Cu2InBSe4(101) slab in #82; DD-RSH-CAM, as a correction to r2SCAN+rVV10; ionisation energy (DD-RSH-CAM) 5.96 eV; electron affinity (EA) from the DD-RSH-CAM hybrid functional 3.61 eV
stannite CuZn2InS4(110) slab; DD-RSH-CAM, as a correction to r2SCAN+rVV10; ionisation energy (DD-RSH-CAM) 6.60 eV; electron affinity (EA) from the DD-RSH-CAM hybrid functional 3.86 eV
LaP3O9 (lanthanum metaphosphate) in #20, (110) surface; DD-RSH-CAM, as a correction to r2SCAN+rVV10; ionisation energy (DD-RSH-CAM) 9.46 eV; electron affinity (EA) from the DD-RSH-CAM hybrid functional -0.72 eV
La3GaO6(110) slab in #36; DD-RSH-CAM, as a correction to r2SCAN+rVV10; ionisation energy (DD-RSH-CAM) 6.44 eV; electron affinity (EA) from the DD-RSH-CAM hybrid functional -0.32 eV